First-principles data

Formula	Space group	Case	Theory	Longest Ga bond length in the first coordination shell [angstrom]	Mean transverse normal strain [%]
Cu4In3GaO8	P2/m	+3% uniaxial strain along [100]	DFT (PBEsol)	2.059	-0.750